DFT results

ordered Hf₀.₅Zr₀.₂₅Ti₀.₂₅O₂ (#3) by DFT (PBE) -> me* 0.97 m_e